Computed values

Within PBEsol, a neutral Cu interstitial defect in CsNbP₂O₈ (C2/m, no. 12) (cell size N_atoms = 36) is found to have a largest shift of a host atom of 0.490 Å.
Within HSE06, NaLiMnI₃Br (P1, no. 1) is found to have a mean electron mass of 0.36 m_e.
Within r2SCAN, Hf₄Zr₂AlAs₂ (Amm2, no. 38) is found to have a volume of 19.8 Å³/atom.
CaMgN₁₂ (F222, no. 22) was studied in r2SCAN, where its shear modulus (Hill average) equals 16.34 GPa, its Young's modulus (Hill average) equals 44.88 GPa, its Poisson's ratio (Hill average) equals 0.373, its longitudinal speed of sound in a polycrystal equals 5.945 km/s, its transverse speed of sound in a polycrystal equals 2.675 km/s and its elastic Debye temperature equals 391.5 K.
Within r2SCAN, S at the Cl position (site 2 of 3) in AgCl (R3m, no. 160) (sublattice concentration 1/12) is found to have a net spin moment of the cell of 0.937 μB and a largest spin moment on one atom of 0.265 μB.
Within PBEsol+DMFT, Ta₂Co₃Au₂ (R-3m, no. 166) is found to have a largest lasting moment of a d shell in the paramagnet of 0.512 μB, a largest instantaneous moment of a d shell of 1.513 μB and a mass enhancement of the quasiparticles of 1.402.
The (110) surface of Ta5Rh4Pt (P4/mmm) (6.0 Å film) was studied in PBEsol, where its density of states within about 0.2 eV of the Fermi level equals 0.976 states/eV per atom.
Within PBEsol, AuCu₅ (10-10) (P-62m, no. 189) (film thickness 7.8 Å) is found to have a work function of 4.53 eV.
Within r2SCAN+SOC, a neutral P-on-Bi antisite in La2Sc2Bi2P (I4/mmm) (35-atom cell) is found to have a density of states within about 0.4 eV of the Fermi level of 0.840 states/eV per atom.
Cr₅Al (110) (P4/mmm, no. 123) (film thickness 4.1 Å) was studied in MACE-MPA-0 (machine-learned potential), where its surface energy equals 2.31 J/m2.
Within PBEsol, Ag₂SiAs₂ (I-42d, no. 122) is found to have a volume of 20.0 Å³/atom.
Within PBEsol, Cu4SnGeTe6 (Cm) is found to have a volume of 27.0 Å³/atom.
Hf substituting for Sc in CaScZn4 (F-43m) (1 in 4) was studied in HSE06, where its density of states within about 0.4 eV of the Fermi level equals 0.428 states/eV per atom.
TlFeBr₃ (Pnma, no. 62) was studied in PBEsol, where its density of states within about 0.4 eV of the Fermi level equals 0.637 states/eV per atom, its spin polarisation near the Fermi level equals -99.72 % and its largest spin moment on one atom equals 3.471 μB.
The neutral N self-interstitial in HfZr₃V₂N₆ (P-1, no. 2) (vs. pure elements, 24 atoms/cell) was studied in r2SCAN, where its defect formation energy equals 3.54 eV.
A 2D form of HfTiVSe₆ was studied in HSE06, where its work function equals 6.16 eV.